* Au1 F6 Sb1 (R-3): PBEsol (remark: without LO-TO splitting) highest-frequency Γ mode without LO–TO splitting 575 1/cm
* Al1 Ta2 (I4/mmm): HSE06 (remark: without LO-TO splitting) highest-frequency Γ mode without LO–TO splitting 307 1/cm
* Ag1 Bi1 Eu1 (P6_3mc): r2SCAN (remark: without LO-TO splitting) highest-frequency Γ mode without LO–TO splitting 123 1/cm
* Cu3 Ni1 (R-3m): PET-OMat-S (machine-learned potential) (remark: without LO-TO splitting) highest-frequency Γ mode without LO–TO splitting 267 1/cm
* Ga1 Pd1 (Pm-3m): r2SCAN (remark: without LO-TO splitting) highest-frequency Γ mode without LO–TO splitting 150 1/cm
* InGaN2 (Cm): MACE-MPA-0 (machine-learned potential) (remark: without LO-TO splitting) highest-frequency Γ mode without LO–TO splitting 619 1/cm
* Al1 Au1 S2 (I4/mcm), lattice parameters set to InAlS2 values: PET-OMat-S (machine-learned potential) (remark: without LO-TO splitting) highest-frequency Γ mode without LO–TO splitting 451 1/cm
* Ca2SnGeS4 (P2/m): HSE06 (remark: without LO-TO splitting) highest-frequency Γ mode without LO–TO splitting 266 1/cm